DFT results

| Crystal | Space group | System | Functional | Electron affinity (EA) [eV] |
|---|---|---|---|---|
| tetragonal SrSeO4 | I4_1/a | (001) slab, 9.1 Å film | PBEsol | 3.54 |